Simulation summary

Task: estimate the r2SCAN+rVV10 result for an isolated slab with 8 metal-atom layers built from bulk ferroelectric Pca21 Hf0.5Zr0.5O2 in the (101) orientation (polar axis c, Hf and Zr in alternate planes, with 1 × (3 O replaced by 2 N) on each face per 37 Å² cell, faces named by its polarization as cut) (remark: not checked against measurements; the film left that phase as it relaxed, and what it became depends on the search).
Answer: effective coordination number in cation layer 1, counted from the positively polarized surface 4.7, effective coordination number in cation layer 2, counted from the positively polarized surface 6.1, effective coordination number in cation layer 3, counted from the positively polarized surface 6.2, effective coordination number in cation layer 4, counted from the positively polarized surface 5.9, effective coordination number in cation layer 5, counted from the positively polarized surface 5.9 and effective coordination number in cation layer 6, counted from the positively polarized surface 6.3

Task: estimate the r2SCAN+rVV10 result for a free-standing (101) film of 8 cation layers cut from non-polar orthorhombic (Pbcn) HfO2 (indexed on a 4.9 × 5.7 × 5.2 Å cell, with 2 H2O taken up on each face per 41 Å² cell) (remark: not checked against measurements).
Answer: ECoN in cation layer 1 from the surface (mean of both sides) 5.3, ECoN in cation layer 2 from the surface (mean of both sides) 5.9, ECoN in cation layer 3 from the surface (mean of both sides) 5.9 and ECoN in cation layer 4 from the surface (mean of both sides) 5.8